r²SCAN+U run on Co1 Ga1 O3 (space group R3̄) finished: pressure coefficient of the band gap dE_g/dP = 10.9 meV/GPa, computed dE_g/d ln V = -2.72 eV, computed direct band gap deformation potential ∂E_g,dir/∂ln V = -2.88 eV, bulk modulus under hydrostatic loading = 249 GPa
r²SCAN+U run on Ca1 K4 O8 Pu3 (space group R3̄m) finished: computed fundamental gap including spin–orbit effects = 0.00 eV
r²SCAN run on Ir1 Pt3 Rh12 (space group P4/mmm) finished: plasma energy ħω_p = 7.32 eV, square root of the mean-square Fermi velocity = 4.68 ×10⁵ m/s, interconnect figure of merit ρλ = 4.63 ×10⁻¹⁶ Ω m², plasma frequency along the direction where it is lowest = 6.73 eV, maximum Drude plasma frequency = 7.60 eV, best-axis ρλ = 4.32 ×10⁻¹⁶ Ω m²
r²SCAN run on Ag1 C1 Sc3 (space group I4/mcm) finished: plasma energy ħω_p = 2.35 eV, square root of the mean-square Fermi velocity = 1.97 ×10⁵ m/s, interconnect figure of merit ρλ = 21.4 ×10⁻¹⁶ Ω m², plasma frequency along the direction where it is lowest = 2.23 eV, maximum Drude plasma frequency = 2.40 eV, best-axis ρλ = 20.4 ×10⁻¹⁶ Ω m²
r²SCAN+rVV10 run on Ac2 Cd1 Cl8 (space group C2/m) finished: density-of-states mass m_d* for holes = 8.4 m_e, effective density of states in the valence band at 300 K = 6.1e+20 per cm³, energy separation ΔE to the next valence band = 0.18 eV
r²SCAN run on Ag4 Mg5 Sn1 (space group P4/mmm), tin-119 Mössbauer spectra finished: chemical isomer shift of tin relative to SnO₂ or CaSnO₃ = 2.50 mm/s, quadrupolar splitting for Sn = 0.46 mm/s, tin electric field gradient (V_zz) = -5.53 ×10²¹ V/m², quadrupole asymmetry parameter for tin = 0.00
r²SCAN run on Bi1 Nb5 (space group Cmmm) finished: bulk modulus = 165 GPa
r²SCAN+rVV10 run on SrTe2F10 (space group C2/c) finished: m_e* = 1.30 m_e
r²SCAN run on V2 Zn1 (space group Fmmm) finished: volume = 13.4 Å3/atom
r²SCAN+rVV10 run on La2YAs3 (space group P-3m1) finished: shear modulus G = 47.9 GPa, Young's modulus (Y) = 119 GPa, lateral contraction ratio ν = 0.24, crystal density = 5.90 g/cm^3, bulk modulus under hydrostatic loading = 75.2 GPa, A^U = 0.71
r²SCAN+rVV10 run on C₉H₉ClN₂O₂ (space group P1̄) finished: energy separation ΔE to the next valence band = 0.07 eV
r²SCAN run on CoPdAs4 (space group P2/m) finished: C46 = -12.3 GPa